Calculated properties

Task: estimate the r2SCAN+rVV10 result for Rb₃Y₂NpSe₆ in No. 12.
Answer: largest sphere-integrated spin magnetisation 3.74 Bohr magnetons

Task: estimate the r²SCAN result for Am₄NiCu₃ in No. 6.
Answer: DOS at the Fermi level (SOC included) 1.19 per eV per atom

Q: What does r²SCAN give for Y₃BS₂ in No. 70?
A: The N(E_F) is 0.19 per eV per atom.

Task: estimate the r2SCAN+U result for quadruple perovskite ErCu₃Fe₄O₁₂.
Answer: maximum atomic-sphere spin moment excluding 4f moments 3.89 Bohr magnetons

Task: estimate the r²SCAN result for CrMn2Co in P4/mmm.
Answer: absorption cross section per unit volume of a small sphere in water from 400 to 700 nm 9.5 μm²/μm³ and absorption cross section per unit volume of a small sphere in water from 700 to 1350 nm 3.9 μm²/μm³

Q: What does r²SCAN give for Nb2Co2Zn in P4/mbm?
A: The L* value is 80, the CIE a* is 0.00, the CIELAB b* is -1 and the C*_ab is 1.

Q: What does r²SCAN give for La₂RuCu₂ in No. 12?
A: The interband ε_2 at 0.5 eV is 57, the interband ε_2 at 0.75 eV is 40, the interband ε_2 at 1 eV is 32, the interband ε_2 at 1.25 eV is 28, the interband ε_2 at 1.5 eV is 30 and the interband ε_2 at 2 eV is 23.

Task: estimate the r2SCAN shifted to the HSE06 gap result for BaMg(SeO₄)₂ in No. 148.
Answer: photon energy at which the direct absorption coefficient reaches 1 μm⁻¹ 6.40 eV, computed onset–gap separation (E_onset − E_gap) 0.46 eV, photon energy at which the direct absorption coefficient reaches 10 μm⁻¹ 6.82 eV, optical absorption coefficient for vertical transitions at a wavelength of 589 nm 0.00 per μm and photovoltaic efficiency limit of a 0.5 μm film from direct optical transitions 0.0 %

Task: estimate the r²SCAN result for TiMn₂AlC₂ in No. 194.
Answer: absorption cross section per unit volume of a small sphere in water from 400 to 700 nm 11 μm²/μm³ and absorption cross section per unit volume of a small sphere in water from 700 to 1350 nm 4.0 μm²/μm³

Task: estimate the r2SCAN+rVV10 result for C₁₉H₁₅NO₂ in No. 2.
Answer: average Bader volume per C atom 10.6 Å³, average Bader volume per H atom 6.1 Å³, average Bader volume per O atom 17.6 Å³ and average Bader volume per N atom 10.7 Å³

Q: What does r²SCAN give for V₄W₄Mo₅ in No. 12?
A: The bare conduction-electron plasma energy E_p is 6.35 eV, the minimum Drude plasma frequency over polarization directions is 6.24 eV, the lowest plasmon energy ħω_pl is 11.05 eV, the −Re(ε)/Im(ε) at a wavelength of 633 nm is 0.07, the solar energy absorption of an opaque layer is 35 % and the T_vis of a 10 nm film is 17 %.

Task: estimate the r²SCAN result for NiRh₄Pt₄ in No. 139.
Answer: reflectivity at 450 nm 72 %, reflectivity at 550 nm 76 %, reflectivity at 633 nm 78 % and reflectivity at 650 nm 78 %

Task: estimate the r2SCAN+rVV10 result for C₁₅H₁₄CuIN₆O₂ in No. 2.
Answer: mean net atomic charge of Cu from Bader analysis 0.58 e, mean net atomic charge of C from Bader analysis 0.16 e, mean net atomic charge of O from Bader analysis -0.67 e, mean net atomic charge of N from Bader analysis -0.35 e, mean net atomic charge of H from Bader analysis 0.07 e and mean net atomic charge of I from Bader analysis -0.55 e

Task: estimate the r²SCAN result for Fe₆Ge₂C in No. 123.
Answer: magnetic moment 0.6 μB per atom

Task: estimate the r2SCAN shifted to the HSE06 gap result for LiLu(CO₃)₂ in No. 148.
Answer: refractive index n (λ → ∞) 1.70, high-frequency dielectric constant 2.88, n(589 nm) 1.71, static electronic birefringence 0.182, refractive-index anisotropy at 589 nm 0.190 and ν_d 65

Q: What does r²SCAN give for LaVSi₃ in No. 194?
A: The elastic stiffness constant C11 is 242 GPa, the elastic stiffness constant C12 is 65.0 GPa, the elastic stiffness constant C13 is 31.3 GPa, the elastic stiffness constant C33 is 162 GPa and the elastic stiffness constant C44 is 74.1 GPa.

Task: estimate the r2SCAN+rVV10 result for BiAtCl₄ in No. 15.
Answer: Bi 6s electron count per atom (filled states) 2.0, occupied Bi 6s band centre relative to the VBM -9.84 eV, Bi 6p electron count per atom (filled states) 1.8, At 6p electron count per atom (filled states) 4.7, occupied At 6p band centre relative to the VBM -1.06 eV and Cl 3p electron count per atom (filled states) 5.4

Task: estimate the r²SCAN result for ZrRh₆Ge₃P in No. 187.
Answer: mean net atomic charge of Zr from Bader analysis 1.77 e, mean net atomic charge of Rh from Bader analysis -0.40 e, mean net atomic charge of Ge from Bader analysis 0.23 e and mean net atomic charge of P from Bader analysis -0.06 e

Q: What does r²SCAN give for Ti2PdC in R-3m?
A: The Ti 3d partial density of states at the Fermi level per eV per Ti atom is 0.93, the Pd 4d partial density of states at the Fermi level per eV per Pd atom is 0.23 and the C 2p partial density of states at the Fermi level per eV per C atom is 0.069.

Task: estimate the r²SCAN result for Nb₂VC₂ in No. 12.
Answer: elastic stiffness constant C46 -11.3 GPa

Task: estimate the r2SCAN+rVV10 result for NaBaYBr₆ in No. 163.
Answer: average Bader volume per Na atom 9.3 Å³, average Bader volume per Ba atom 29.0 Å³, average Bader volume per Y atom 14.7 Å³ and average Bader volume per Br atom 43.3 Å³

Q: What does r2SCAN+rVV10 give for NiPd₃Se₈ in No. 12?
A: The bulk elastic modulus is 63 GPa.

Q: What does r2SCAN+rVV10 give for C₂H₇CeO₈S in No. 2?
A: The elastic stiffness constant C11 is 107 GPa, the elastic stiffness constant C12 is 22.4 GPa, the elastic stiffness constant C13 is 39.8 GPa, the elastic stiffness constant C22 is 95.1 GPa, the elastic stiffness constant C23 is 26.2 GPa and the elastic stiffness constant C33 is 60.0 GPa.

Task: estimate the r²SCAN result for Mn₂CoZn in No. 99.
Answer: plasma energy 4.14 eV, rms Fermi velocity ⟨v_F²⟩^(1/2) 4.91 ×10⁵ m/s, electrical resistivity times electron MFP 14.4 ×10⁻¹⁶ Ω m², lowest plasma frequency ω_p 3.73 eV, maximum Drude plasma frequency 4.33 eV and ρλ along the most favorable axis 13.0 ×10⁻¹⁶ Ω m²